Computed values

crystal, space group, functional, total magnetic moment per atom [μB per atom]
MnNi₂Pd₈, "C2/m, monoclinic", r2SCAN, 0.79
Mn₂FeGeN, "P4/mmm, tetragonal", r2SCAN, 0.54
CuC₁₀N₂H₆I₄Br₂, "P1̄, triclinic", r2SCAN+rVV10, 0.04
Sc₄RhIr, "C2/c, monoclinic", r2SCAN, 0.11
ordered Zr₀.₅Ti₀.₅, "Pnma, orthorhombic", r2SCAN, 0.00
Na₃Mn₂TiSe₆, "C2/m, monoclinic", r2SCAN, 0.75
CuNi5Se8, F-43m, r2SCAN, 0.11
KPdF₄, "Cmcm, orthorhombic", r2SCAN, 0.00